LiZn2AlS4 (Pc, monoclinic), P substituting for S by the study of a defect (r2SCAN+rVV10, against HSE06's band edges) → defect formation energy for a midgap Fermi level, minimized over the allowed atomic chemical potentials 1.04 eV
LaPdH3 (Pm-3m, cubic) by DFT (r2SCAN) → ΔEf -0.57 eV atom⁻¹
Ca2SeS (P3m1) by the study of doping limits (r2SCAN+rVV10, against HSE06's band edges) → p-type Fermi-level pinning energy above the valence-band maximum -0.71 eV, CBM energy minus n-type Fermi-level pinning energy -1.26 eV, larger of the n-type and p-type doping limits -0.71 eV
Zr2Co3Ga (P63/mmc), (0001) surface, no spin by DFT (PBEsol) → specific surface energy 2.28 J m-2